Computed values

Calculations on the titanium tin sulfide TiSnS₄ (space group P-3m1, trigonal) ((0001) biaxial strain, ε = -0.8%) with LDA yield an E_strain of 1.430 meV/atom and an average in-plane stress (tensile positive) of -1.504 GPa.
Calculations on ordered GaTe₀.₅Se₀.₅ (space group R3m, rhombohedral) ((0001) biaxial strain, ε = -1.2%) with LDA yield an E_strain of 2.480 meV/atom and an average in-plane stress (tensile positive) of -1.272 GPa.
Calculations on GeSi₂O₆ (space group C222, orthorhombic) ((010) biaxial strain, ε = +2%) with PBE yield an E_strain of 5.694 meV/atom and an average in-plane stress (tensile positive) of 3.078 GPa.
With rVV10, we obtain for gamma-InSe (space group R3m) (+1% biaxial strain in the (0001) plane) an E_strain of 1.315 meV/atom and an average in-plane stress (tensile positive) of 0.672 GPa.
With PET-MAD-S 1.6 (machine-learned potential), we obtain for rhombohedral Sb (space group R-3m, rhombohedral) ((0001) biaxial strain, ε = -1%) an E_strain of 1.287 meV/atom and an average in-plane stress (tensile positive) of -0.626 GPa.
Calculations on TiRuIr2O8 (space group Pmmm) (-1% biaxial strain in the (001) plane) with MACE-MPA-0 (machine-learned potential) yield an E_strain of 3.382 meV/atom and an average in-plane stress (tensile positive) of -5.002 GPa.
With PBE, we obtain for La2YAl3O9 (space group Cmmm) (+1.6% biaxial strain in the (001) plane) an E_strain of 6.024 meV/atom and an average in-plane stress (tensile positive) of 5.492 GPa.
With vdW-DF-cx, we obtain for β-GaSe (space group P6₃/mmc, hexagonal) (under biaxial strain of +1.6% in the (0001) plane, other dimensions fixed) an E_strain of 4.656 meV/atom and an average in-plane stress (tensile positive) of 1.674 GPa.